{"compound": "intermetallic La₃Sn₄", "space_group": "Cmcm", "method": "DFT (r2SCAN)", "states at Fermi level with spin-orbit coupling [per eV per atom]": 0.40}
{"compound": "intermetallic MnAu₆In₂", "space_group": "P4₂/mnm", "method": "DFT (r2SCAN)", "states at Fermi level with spin-orbit coupling [per eV per atom]": 0.34}
{"compound": "intermetallic VIrPtZn", "space_group": "P4mm", "method": "DFT (r2SCAN)", "states at Fermi level with spin-orbit coupling [per eV per atom]": 0.36, "cohesive energy with spin-orbit coupling [eV/atom]": 4.97}
{"compound": "intermetallic Sr₂ZnSn₃", "space_group": "Cm", "method": "DFT (r2SCAN)", "states at Fermi level with spin-orbit coupling [per eV per atom]": 0.27}
{"compound": "titanium tin carbide Ti₄Sn₂C", "space_group": "I4/mmm", "method": "DFT (r2SCAN)", "states at Fermi level with spin-orbit coupling [per eV per atom]": 0.42}
{"compound": "YRh2Sn", "space_group": "I4/mmm", "method": "DFT (r2SCAN)", "states at Fermi level with spin-orbit coupling [per eV per atom]": 0.35}
{"compound": "Ag2BiTe3", "space_group": "Cmcm", "method": "r2SCAN+rVV10", "states at Fermi level with spin-orbit coupling [per eV per atom]": 0.50}
{"compound": "strontium platinum germanide Sr₂Pt₂Ge", "space_group": "Fdd2", "method": "DFT (r2SCAN)", "states at Fermi level with spin-orbit coupling [per eV per atom]": 0.31}
{"compound": "HfFeZn11", "space_group": "C2/m", "method": "DFT (r2SCAN)", "states at Fermi level with spin-orbit coupling [per eV per atom]": 0.29, "cohesive energy with spin-orbit coupling [eV/atom]": 2.14}
{"compound": "lanthanum gold indium silicide LaAu₂InSi", "space_group": "P4/nmm", "method": "DFT (r2SCAN)", "states at Fermi level with spin-orbit coupling [per eV per atom]": 0.35}
{"compound": "yttrium actinium sulfide Y₂AcS₄", "space_group": "Cmcm", "method": "DFT (r2SCAN)", "states at Fermi level with spin-orbit coupling [per eV per atom]": 0.26}
{"compound": "intermetallic Mg₃HfIr₄", "space_group": "P4/mmm", "method": "DFT (r2SCAN)", "states at Fermi level with spin-orbit coupling [per eV per atom]": 0.33, "cohesive energy with spin-orbit coupling [eV/atom]": 5.22}
{"compound": "Y4AsTe3", "space_group": "I4/mmm", "method": "r2SCAN+rVV10", "states at Fermi level with spin-orbit coupling [per eV per atom]": 0.41}
{"compound": "NiPt9Sn2", "space_group": "P4/mmm", "method": "DFT (r2SCAN)", "states at Fermi level with spin-orbit coupling [per eV per atom]": 0.59}
{"compound": "Ta4Ni9Cu3", "space_group": "Pmm2", "method": "DFT (r2SCAN)", "states at Fermi level with spin-orbit coupling [per eV per atom]": 0.44, "cohesive energy with spin-orbit coupling [eV/atom]": 5.42}
{"compound": "yttrium nickel antimonide Y₁₀NiSb₅", "space_group": "Pmc2₁", "method": "r2SCAN+rVV10", "states at Fermi level with spin-orbit coupling [per eV per atom]": 0.57}
{"compound": "intermetallic Mg₄RhIrIn₂", "space_group": "P6̄m2", "method": "DFT (r2SCAN)", "states at Fermi level with spin-orbit coupling [per eV per atom]": 0.47}
{"compound": "SrAu3In4", "space_group": "P4/mmm", "method": "DFT (r2SCAN)", "states at Fermi level with spin-orbit coupling [per eV per atom]": 0.38}
{"compound": "gold scandium sulfide AuSc₇S₅", "space_group": "Cmcm", "method": "DFT (r2SCAN)", "states at Fermi level with spin-orbit coupling [per eV per atom]": 0.55}
{"compound": "intermetallic LaNiSn", "space_group": "C2/m", "method": "DFT (r2SCAN)", "states at Fermi level with spin-orbit coupling [per eV per atom]": 0.71}
{"compound": "BiTiSe2", "space_group": "P2/c", "method": "DFT (r2SCAN)", "states at Fermi level with spin-orbit coupling [per eV per atom]": 0.56}
{"compound": "intermetallic HfZrRh", "space_group": "P4/nmm", "method": "DFT (r2SCAN)", "states at Fermi level with spin-orbit coupling [per eV per atom]": 0.69, "cohesive energy with spin-orbit coupling [eV/atom]": 6.24}
{"compound": "tantalum tungsten silicide TaW₂Si₆", "space_group": "C222", "method": "DFT (r2SCAN)", "states at Fermi level with spin-orbit coupling [per eV per atom]": 0.21, "cohesive energy with spin-orbit coupling [eV/atom]": 5.91}
{"compound": "HfTa3V8", "space_group": "P3m1", "method": "DFT (r2SCAN)", "states at Fermi level with spin-orbit coupling [per eV per atom]": 1.15, "cohesive energy with spin-orbit coupling [eV/atom]": 5.56}
{"compound": "intermetallic Fe₃Pt₅", "space_group": "Ibam", "method": "DFT (r2SCAN)", "states at Fermi level with spin-orbit coupling [per eV per atom]": 0.53, "cohesive energy with spin-orbit coupling [eV/atom]": 5.23}
{"compound": "intermetallic ScHfPt₆", "space_group": "P4/mmm", "method": "DFT (r2SCAN)", "states at Fermi level with spin-orbit coupling [per eV per atom]": 0.48, "cohesive energy with spin-orbit coupling [eV/atom]": 6.24}
{"compound": "intermetallic Cu₂NiSn", "space_group": "P4/mmm", "method": "DFT (r2SCAN)", "states at Fermi level with spin-orbit coupling [per eV per atom]": 0.40}
{"compound": "intermetallic Sc₅Pt₆In", "space_group": "Immm", "method": "DFT (r2SCAN)", "states at Fermi level with spin-orbit coupling [per eV per atom]": 0.49}
{"compound": "intermetallic HfMoSn₄", "space_group": "I4/mcm", "method": "DFT (r2SCAN)", "states at Fermi level with spin-orbit coupling [per eV per atom]": 0.17}
{"compound": "PtZn8Ga2", "space_group": "C2/m", "method": "DFT (r2SCAN)", "states at Fermi level with spin-orbit coupling [per eV per atom]": 0.24}
{"compound": "europium tantalum oxide Eu₆TaO₁₂", "space_group": "R3̄", "method": "DFT (r2SCAN)", "states at Fermi level with spin-orbit coupling [per eV per atom]": 0.52}
{"compound": "palladium hafnium telluride PdHfTe₂", "space_group": "P2₁/c", "method": "r2SCAN+rVV10", "states at Fermi level with spin-orbit coupling [per eV per atom]": 0.03}